DFT results

MoCr (Cmmm), (010) face, 6.4 Å thick film by DFT-PBEsol (remark: doubtful) → specific surface energy 3.12 J/m²
cadmium telluride (P4_2/mnm), (100) face, 11.9 Å thick film by DFT-PBEsol → specific surface energy 0.17 J/m²
silver zinc phosphate (I-4), (100) face, 12.8 Å thick film by DFT-PBEsol → specific surface energy 0.54 J/m²
MnCoGe (P6_3/mmc), (10-10) face, 10.4 Å thick film by HISS (remark: doubtful: it includes the strain energy of another functional's geometry) → specific surface energy 1.26 J/m²
Fr2KYBr6 (Fm-3m), (110) face, 12.4 Å thick film by PET-MAD-S 1.6+D3(BJ) (machine-learned potential) → specific surface energy 0.21 J/m²
K5AuP2 (R-3m), (11-20) face, 13.9 Å thick film by vdW-DF2 (remark: doubtful: it includes the strain energy of another functional's geometry) → specific surface energy 0.50 J/m²
TiTaMo4 (Cmmm), (100) face, 6.7 Å thick film by r²SCAN+SOC (remark: doubtful: it includes the strain energy of another functional's geometry) → specific surface energy 2.97 J/m²
Cs2TiBr5I (I4mm), (100) face, 15.3 Å thick film by PET-MAD-S 1.6 (machine-learned potential) → specific surface energy 0.11 J/m²
Ti4Mo (P2_1/m), (010) face, 4.4 Å thick film by rev-vdW-DF2 (remark: doubtful: it includes the strain energy of another functional's geometry) → specific surface energy 1.98 J/m²
Ag8As (I4/mmm), (100) surface, 17.3 Å film by r²SCAN+SOC (remark: doubtful: it includes the strain energy of another functional's geometry) → specific surface energy 1.02 J/m²
Ti5AuIn4 (P4/mmm), (110) face, 8.3 Å thick film by DFT-HSE06 (remark: doubtful: it includes the strain energy of another functional's geometry) → specific surface energy 1.46 J/m²
LiFeAl2O6 (C2/m), (010) surface, 4.2 Å film by DFT-r2SCAN (remark: not the ground state) → specific surface energy 1.73 J/m²
K2IrO4 (C2/m), (001) face, 5.8 Å thick film by DFT-PBEsol → specific surface energy 0.38 J/m²
Y6AsSb5 (C2/m), (010) surface, 6.4 Å film by DFT-HSE06 (remark: doubtful: it includes the strain energy of another functional's geometry) → specific surface energy 1.16 J/m²
ordered Mg0.25Cd0.75S0.5Se0.5 (R3m), (11-20) face, 10.5 Å thick film by HSE03 (remark: doubtful: it includes the strain energy of another functional's geometry) → specific surface energy 0.37 J/m²
V5Al3 (I-4m2), (100) face, 5.5 Å thick film by HSEsol (remark: doubtful: it includes the strain energy of another functional's geometry) → specific surface energy 2.67 J/m²
Zr3CP (Cmcm), (100) surface, 3.4 Å film by PET-MAD-S 1.6 (machine-learned potential) → specific surface energy 2.16 J/m²
Mn2AgAl3 (P4/mmm), (110) face, 7.8 Å thick film by PET-OMat-S (machine-learned potential) → specific surface energy 1.49 J/m²
Y2IrNi (P2_1/m), (010) face, 8.1 Å thick film by DFT-HSE06 (remark: doubtful: it includes the strain energy of another functional's geometry) → specific surface energy 1.43 J/m²
ordered Ga0.2Al0.8P0.2Sb0.8 (Imm2), (100) face, 4.3 Å thick film by r²SCAN+SOC (remark: doubtful: it includes the strain energy of another functional's geometry) → specific surface energy 0.53 J/m²
Ti4InSnC2 (P-6m2), (11-20) face, 7.8 Å thick film by DFT (LDA) (remark: doubtful: it includes the strain energy of another functional's geometry) → specific surface energy 2.45 J/m²
NbSiSb (P4/nmm), (101) face, 9.9 Å thick film by DFT-HSE06 (remark: doubtful: it includes the strain energy of another functional's geometry) → specific surface energy 1.84 J/m²
Ru4FeGa5 (P4/mmm), (110) face, 8.4 Å thick film by DFT-PBEsol → specific surface energy 1.83 J/m²
discandium carbide (R-3m), (11-20) face, 13.2 Å thick film by DFT-HSE06 (remark: doubtful: it includes the strain energy of another functional's geometry) → specific surface energy 1.96 J/m²
TaW2Mo (Imm2), (010) face, 9.0 Å thick film by r²SCAN+SOC → specific surface energy 3.22 J/m²
CrAl12 (Im-3), (001) face, 3.7 Å thick film by DFT (LDA) (remark: doubtful: it includes the strain energy of another functional's geometry) → specific surface energy 1.47 J/m²
Y2Cr2C3 (C2/m), (010) surface, 6.7 Å film by DFT-PBEsol → specific surface energy 2.35 J/m²
YInSe2 (R3m), (11-20) face, 4.0 Å thick film by DFT (LDA) (remark: doubtful: it includes the strain energy of another functional's geometry) → specific surface energy 0.56 J/m²
Zr2PtGe2 (C2/m), (001) face, 17.4 Å thick film by vdW-DF-cx (remark: doubtful: it includes the strain energy of another functional's geometry) → specific surface energy 2.01 J/m²
MgTiNi (P4/nmm), (100) face, 7.5 Å thick film by DFT-r2SCAN → specific surface energy 1.78 J/m²
TiCoAgAl (P4mm), (110) face, 8.0 Å thick film by PET-OMat-S (machine-learned potential) → specific surface energy 1.40 J/m²
CrFeSb4 (P2/m), (110) face, 11.1 Å thick film by DFT-r2SCAN → specific surface energy 0.62 J/m²